DFT results

formula & symmetry & functional & result \\
\hline
AgICl & C2/m & r²SCAN+rVV10 & CIE L* 70; a* value 2; CIELAB b* 13; C* value in CIELAB color space 13 \\
Fe₂HgBr₆Cl₂ & P3̄ & r²SCAN+U+rVV10 shifted to the HSE06 gap & theoretical onset–gap separation (E_onset − E_gap) 0.22 eV; energy at which direct absorption first reaches 10 per micrometre 2.99 eV; α_direct at λ = 589 nm 0.00 per μm; ideal PCE at 0.5 μm absorber thickness (direct transitions only) 8.3 % \\
C24H24N4O4Si & P-1 & r²SCAN + spin-orbit coupling & r2SCAN gap with SOC 3.25 eV \\
TiAuZn & P-6m2 & r2SCAN & principal EFG component Vzz at the Ti site -5.10 ×10²¹ V/m²; Ti quadrupolar asymmetry parameter ηQ 0.03; Ti quadrupolar coupling constant CQ (absolute value) 30.4 MHz; highest pure quadrupole resonance frequency of titanium 6.52 MHz; principal EFG component Vzz at the Zn site 8.67 ×10²¹ V/m²; Zn quadrupolar asymmetry parameter ηQ 0.02 \\
Au₂CuLa₄Sb₈ & I4̄2m & r²SCAN+rVV10 & mean Bader charge on lanthanum atoms 1.53 e; mean Bader charge on copper atoms 0.00 e; mean Bader charge on gold atoms -0.85 e; mean Bader charge on antimony atoms -0.55 e \\
Li3MgHg2 & P-3m1 & r2SCAN & ΔEf -0.33 eV per atom \\
Tl4Ce3NpS8 & R-3m & r²SCAN+rVV10 & first-neighbor distance r(Np–S) 2.82 Å; first-neighbor distance r(Ce–S) 2.86 Å; first-neighbor distance r(Tl–S) 3.24 Å \\
Ru₂YCaSi₄ & Pm & r2SCAN & DOS at the Fermi level 0.33 per eV per atom \\
Ca2Ag4Zn3Al & P-4m2 & r2SCAN & resistivity × MFP, worst axis 18.7 ×10⁻¹⁶ Ω m² \\
FeMg₂AsO₆ & R3 & r²SCAN+U & 3d-projected electron count per Fe site in the occupied bands 5.7; DOS-weighted average of E − E_VBM over occupied Fe 3d states -5.53 eV; 4s-projected electron count per As site in the occupied bands 0.6; DOS-weighted average of E − E_VBM over occupied As 4s states -9.41 eV; 4p-projected electron count per As site in the occupied bands 1.1; DOS-weighted average of E − E_VBM over occupied As 4p states -5.40 eV \\
Y4NiB14 & P4/mnc & r2SCAN & mean Bader charge on yttrium atoms 1.78 e; mean Bader charge on nickel atoms -0.10 e; mean Bader charge on boron atoms -0.50 e \\
Cr2N & Pbcn & r2SCAN & second-order elastic constant C11 313 GPa; second-order elastic constant C12 56.8 GPa; second-order elastic constant C13 127 GPa; second-order elastic constant C22 347 GPa; second-order elastic constant C23 41.3 GPa; second-order elastic constant C33 307 GPa \\